{"compound": "BiSb3Te6", "space_group": "Pm", "system": "sheet, 1 layer", "method": "PET-OMat-S+D3(BJ) (machine-learned potential)", "E_form [eV/atom]": -0.07}
{"compound": "In2SbAs", "space_group": "P-4m2, no. 115", "method": "optB88-vdW", "E_mix (ref. InSb and InAs, both F-43m) [meV per atom]": 20.37}
{"compound": "Mg3CdH5F3", "space_group": "Amm2, no. 38", "method": "PBEsol", "density ρ [g/cm³]": 3.128, "mean nearest-neighbour (NN) spacing [Å]": 1.943, "lattice parameter a [Å]": 6.044, "lattice parameter b [Å]": 6.473, "c-axis length [Å]": 6.713, "mean interatomic distance between fluorine and its 3 nearest neighbouring atoms [Å]": 2.039}
{"compound": "Ba3HfTi2O9", "space_group": "Pmm2, no. 25", "method": "PBE", "lattice parameter a [Å]": 4.090, "lattice parameter b [Å]": 12.13, "c-axis length [Å]": 4.198}
{"compound": "marcasite-type ruthenium diantimonide", "space_group": "Pnnm, no. 58", "system": "neutral Sb-site vacancy, 24-atom supercell, Sb-rich conditions", "method": "PBE", "remark": "doubtful: it includes the strain energy of another functional's geometry", "formation energy [eV]": 3.03}
{"compound": "WSTe", "space_group": "P-6m2", "method": "PBE+rVV10L", "computed energy gap between occupied and unoccupied states [eV]": 0.000}
{"compound": "Ti2ReRu", "space_group": "Fm-3m, no. 225", "system": "Cr dopant on a Re site, 1-in-8 replacement", "method": "PET-OMat-S (machine-learned potential)", "ΔE_sub [eV]": 0.91}
{"compound": "ScCu2AlO4", "space_group": "C2/m", "method": "MACE-MPA-0+D3(BJ) (machine-learned potential)", "E_form [eV/atom]": -2.32}
{"compound": "fcc copper", "method": "PBEsol", "lattice parameter a [Å]": 3.559, "density ρ [g/cm³]": 9.363, "mean nearest-neighbour (NN) spacing [Å]": 2.517, "shortest interatomic distance [Å]": 2.517, "observed": "a = 3.6 Å (fcc, 298 K), density = 8.92 g/cm³ (cubic, 293 K)"}
{"compound": "TiNbB2", "space_group": "Amm2", "method": "r²SCAN", "V/N [A^3/atom]": 11.0}
{"compound": "CdSnMoO6", "space_group": "P312, no. 149", "system": "neutral H in an interstitial position, 27-atom supercell", "method": "PBE", "maximum host-atom displacement [Å]": 0.246}
{"compound": "LaYNb2O8", "space_group": "P2", "method": "MACE-MPA-0 (machine-learned potential)", "B_0 [GPa]": 136}
{"compound": "Cd2SeTe", "space_group": "P3m1", "system": "(11-20) surface, 6.6 Å film", "method": "MACE-MPA-0 (machine-learned potential)", "specific surface energy [J m-2]": 0.19}
{"compound": "CdSiP2", "space_group": "R3m", "method": "PBEsol", "V/N [A^3/atom]": 21.5}
{"compound": "Cd2SSe", "space_group": "P4/mmm", "system": "(110) surface, 8.3 Å film", "method": "PBEsol", "workfunction [eV]": 5.12}
{"compound": "W3Ge2Si4", "space_group": "C2/m", "method": "PET-OMat-S (machine-learned potential)", "G_Hill [GPa]": 143.0, "Young's modulus (Voigt–Reuss–Hill average) [GPa]": 344.6}
{"compound": "GaScO3", "space_group": "P3m1, no. 156", "system": "freestanding sheet, 2 monolayers", "method": "PBE+D3(BJ)", "cleavage energy [J m-2]": 0.93}
{"compound": "SnGeSi4", "space_group": "Imm2", "system": "(010) surface, 6.1 Å film, hydrogen-capped", "method": "PBE", "slab thickness between the outermost non-H nuclei [Å]": 4.115, "closest contact distance among atoms other than hydrogen [Å]": 2.355}
{"compound": "NbP", "space_group": "I41md", "system": "neutral Nb interstitial, 36-atom cell, P-rich", "method": "PET-OMAD-S (machine-learned potential)", "formation energy [eV]": 6.52}
{"compound": "WMoGeSi3", "space_group": "P4mm", "method": "LDA", "lattice parameter a [Å]": 3.207, "c-axis length [Å]": 7.869}
{"compound": "Na2CuO2(010) surface", "space_group": "Immm, no. 71", "system": "4.5 Å thin film", "method": "PBE", "near-Fermi-level density of states (DOS, window half-width ≈ 0.2 eV) [states/eV per atom]": 0.269, "spin polarization around the Fermi energy [%]": 31.27, "highest spin moment of any atom [μ_B]": 0.403}
{"compound": "dicobalt silicide", "space_group": "Pnma, no. 62", "method": "PBE", "near-Fermi-level density of states (DOS, window half-width ≈ 0.4 eV) [states/eV per atom]": 0.978, "spin polarization around the Fermi energy [%]": -8.14, "highest spin moment of any atom [μ_B]": 0.412}
{"compound": "HfTiSi2(100) surface", "space_group": "Pmn2_1, no. 31", "system": "7.4 Å thin film", "method": "PW91", "near-Fermi-level density of states (DOS, window half-width ≈ 0.2 eV) [states/eV per atom]": 0.606}
{"compound": "W2S3Te", "space_group": "Pmn2_1, no. 31", "method": "r2SCAN+D3(BJ)", "G_Hill [GPa]": 39.84, "Young's modulus (Voigt–Reuss–Hill average) [GPa]": 96.11, "isotropic Poisson ratio (VRH)": 0.206}